Simulation summary

formula, space group, case, theory, remark, result
I4Mn, "P-1, triclinic", "neutral vacant I site (Vac_{I}) (1-fold site), Mn-rich case, periodic cell with 30 atoms", optB88-vdW, doubtful: it includes the strain energy of another functional's geometry, defect formation energy 0.39 eV
Hf2Rh3Zr3, "Immm, orthorhombic", -, r²SCAN, -, V/N 18.6 Å³ per atom
AlAs2Ga4N3, "P1, triclinic", -, PET-OMat-S+D3(BJ) (machine-learned potential), -, E_form -0.42 eV per atom
Fe6Ge2Si (10-10) surface, "P-62m, hexagonal", 16.7-Å-thick slab, HSEsol, -, magnetic moment per atom 1.64 μB per atom
InSe3Y4, "I4/mmm, tetragonal", "S at the Se position (S_{Se}) (site 2 of 2), substituted fraction x = 1/15", optB88-vdW, -, electronic density of states near the Fermi level (within about 0.4 eV) 0.330 states/eV per atom
Hf2GeSiO8, C2, "neutral Hf vacancy (site 2 of 2), 24-atom cell, from the pure elements", r²SCAN, -, defect formation energy 19.62 eV
TiCoNi4Al4, P1, "neutral Ti-on-Al antisite (next to 2 Co and 6 Ni), 30-atom cell, from the pure elements", HSE06, doubtful: it includes the strain energy of another functional's geometry, defect formation energy 0.48 eV
Hg2SiTe4, I-42m, "neutral Si vacancy, 35-atom cell, from the pure elements", HSE06, doubtful: it includes the strain energy of another functional's geometry, defect formation energy 3.70 eV